LuNbP2I2 (Pm), +4.5% biaxial strain in the (100) plane, other dimensions held by PBE+D3(BJ) -> mean nearest-neighbour distance 2.648 Å, minimum first-shell distance around I 3.025 Å, maximum distance from I to its first-shell neighbors 3.168 Å
MoCrO5S (Pm), -1.5% biaxial strain in the (001) plane, other dimensions held by PBE+D3(BJ) -> mean nearest-neighbour distance 1.722 Å, minimum first-shell distance around S 1.997 Å, maximum distance from S to its first-shell neighbors 1.997 Å
fluoroperovskite CsCaF3, +3.38% shear strain between [110] and [001] by DFT-PBEsol -> mean nearest-neighbour distance 2.428 Å, minimum first-shell distance around F 2.249 Å, maximum distance from F to its first-shell neighbors 2.249 Å
TaVO5 (P21/m), on the lattice of TaNbO5 by DFT-PBEsol -> mean nearest-neighbour distance 1.842 Å, average V-site bond length (6 nearest neighbors) 1.960 Å
Pb3Si5 (P3m1), on the lattice of Pb3Ge5 by DFT-PBEsol -> mean nearest-neighbour distance 2.524 Å, first-shell ⟨d⟩ at the Si site 2.438 Å
LuHf2NbO8 (Cmm2), on the lattice of TiHf2NbO8 by DFT (LDA) -> mean nearest-neighbour distance 1.974 Å, average Lu-site bond length (6 nearest neighbors) 2.113 Å
Ge5SiN8 (Pm), +1.2% shear strain between [010] and [001] by DFT-PBE -> mean nearest-neighbour distance 1.819 Å, minimum first-shell distance around Si 1.748 Å, maximum distance from Si to its first-shell neighbors 1.795 Å
In3GaTe4 (I422), +4.5% biaxial strain in the (001) plane, other dimensions held by DFT-PBE -> mean nearest-neighbour distance 3.041 Å, minimum first-shell distance around In 2.860 Å, maximum distance from In to its first-shell neighbors 3.710 Å